Computed values

Q: What does rev-vdW-DF2 give for BCl_ads → B_ads + Cl_ads on the (110) surface of tungsten?
A: The B-Cl distance in the transition state (breaking bond) is 2.44 Å, the magnitude of the transition state's imaginary frequency (rigid slab) is 170 cm-1, the net Bader charge on the adsorbate in the transition state is -1.06 e and the zero-point correction to the forward barrier is -0.01 eV.

Task: estimate the HSE06 result for an O vacancy with 2 N replacing 2 neighboring O near the a-SiO2/a-InGaZnO4 interface (model 2) (1.3 Å deep in a-InGaZnO4, measured from interface 2) (remark: one site in one model; a metastable level; this method missed its lab check).
Answer: transition level above valence band of amorphous InGaZnO4 (+2/+1) 1.20 eV and transition level above valence band of amorphous InGaZnO4 (+1/0) 1.47 eV

Task: estimate the r²SCAN+rVV10 result for a single Sn adatom on monolayer MoS2 (remark: this method missed its lab check on metal adatoms; functionals disagree on its spin).
Answer: adsorption energy from the free atom (negative if bound) -1.187 eV

Task: estimate the r2SCAN result for an O atom (bonded to 2 Ga and 1 Zn; 3.46 Å from the defect) at interstitial H (charge +1; as a hydroxyl; nearest metals Ga at 2.4 Å, Ga at 2.5 Å, Ga at 2.5 Å, Ga at 2.6 Å and Zn at 2.8 Å) in InGaZnO4 in a low-density amorphous state at 5.24 g/cm³ (remark: not checked against measurements; a learned potential made the glass; without the cell's charged background, about 0.2 eV higher per unit of positive charge; with the core hole its sign may differ).
Answer: initial-state O 1s binding-energy shift (relative to its element's mean in the defect-free film) 0.10 eV and initial-state O 1s binding-energy shift (relative to the same atom without the defect) 0.06 eV

Task: estimate the scalar-relativistic r²SCAN result for the vanadium–zinc neutral-atom pair in isolation (lowest state found, E_int/Vnn, with Vnn the nuclear repulsion energy) (remark: not checked against measurements).
Answer: screening function (0.25 Å apart) 0.189, screening function (0.3 Å apart) 0.147, screening function (0.35 Å apart) 0.117, screening function (0.4 Å apart) 0.0953, screening function (0.45 Å apart) 0.0752 and screening function (0.5 Å apart) 0.0587

Task: estimate the r2SCAN result for an In atom (bonded to 6 O at 2.12 to 2.20 Å) in amorphous InGaZnO_x (In/Ga/Zn molar ratio 10/1/1) (quenched structure 1, no defects) (remark: such values missed their lab check, which had only other elements; a learned potential made the glass).
Answer: quadrupole coupling C_Q of ¹¹⁵In 111 MHz and field-gradient asymmetry η 0.04

Q: What does harmonic transition-state theory on optB88-vdW//rev-vdW-DF2 give for the reaction OH* → H* + O* on Si-terminated tetragonal MoSi2(112) precovered with 12.1 O per nm² (simulation cell of 1.24 nm² in the surface plane) (remark: the same calculation in rev-vdW-DF2 missed its lab check on clean surfaces' barriers; the surface itself rearranges; the layer rearranges into a higher form than its reference, and a lower one may exist; the layer has a lower arrangement that the search missed; the barrier may be too high, as the path starts above the reactants' lowest state; may include a further rebuilding of the surface)?
A: The log10 of the forward rate constant in s⁻¹ (200 °C) is -8.7, the log10 of the forward rate constant in s⁻¹ (300 °C) is -5.0, the log10 of the forward rate constant in s⁻¹ (400 °C) is -2.4 and the log10 of the backward rate constant in s⁻¹ (300 °C, per site at unit coverages) is 3.1.

Task: estimate the r2SCAN result for a Mo interstitial in Dy2O3 in Ia-3 (remark: the spin is unsure; a lower state may be missing; 4f moments left out).
Answer: unpaired electrons (charge 0) 0.0, local moment on the Mo atom (charge +5, in its PAW sphere) 0.79 μB, local moment on the Mo atom (charge +4, in its PAW sphere) 1.48 μB, local moment on the Mo atom (charge +3, in its PAW sphere) 2.28 μB, local moment on the Mo atom (charge +2, in its PAW sphere) 1.55 μB and local moment on the Mo atom (charge +1, in its PAW sphere) 0.75 μB

Task: estimate the ωB97M-V//r²SCAN+rVV10 result for EtOH adsorbed on bare bixbyite Y2O3(111) (not dissociated, surface concentration 0.52E14 cm-2) (remark: at best metastable, as a reacted form is lower in r2SCAN+rVV10).
Answer: adsorption energy (negative if bound) -1.31 eV

Q: What does r²SCAN+rVV10 give for an N atom (bonded to 3 H, and to Al of the surface) of intact adsorbed NH3 on bare Al(111) (coverage 0.91 per nm²)?
A: The bond length N-H is 1.02 Å, the bond length N-Al (to the surface) is 2.09 Å and the height above the adsorbate-free surface's top heavy atom is 2.4 Å.

Q: What does HSE06 give for V_N near the Si3N4/Al0.25Ga0.75N interface on the polar faces of Al0.25Ga0.75N (a-Si3N4/Al0.25Ga0.75N(000-1) N-face, interface 2, 4.0 Å into the a-Si3N4, site bonded to 3 Si) (remark: one site in one model; the defect moves or rebonds away from this site; this method missed its lab check)?
A: The transition level above valence band of Al0.25Ga0.75N (+1/-1) is 3.40 eV, the transition level below conduction band of Al0.25Ga0.75N (+1/-1) is 0.33 eV, the transition level above valence band of amorphous Si3N4 (+1/-1) is 2.75 eV and the transition level below conduction band of amorphous Si3N4 (+1/-1) is 1.70 eV.

Task: estimate the r²SCAN ΔSCF result for an O atom (of a hydroxyl; neighbours In at 2.10 Å (which has 4 O), In at 2.21 Å (6 O); H at 0.983 Å; 0.98 Å from the defect) at interstitial H (charge -1; as a hydroxyl; nearest metals In at 2.6 Å, In at 2.8 Å, In at 2.8 Å, In at 2.9 Å and Ga at 3.0 Å) in In-Ga-O in the amorphous phase (In:Ga at. ratio 3:1) (remark: a learned potential made the glass; the structure isn't a minimum in HSE06; it may ionize in a larger cell; metals trap two of the electrons, and in HSE06 such forms are almost never as stable as charge +1; includes a lasting rearrangement of the glass; without the cell's charged background, about 0.2 eV higher per unit of positive charge).
Answer: core-level O 1s binding-energy shift (relative to its element's mean in the defect-free film) 0.38 eV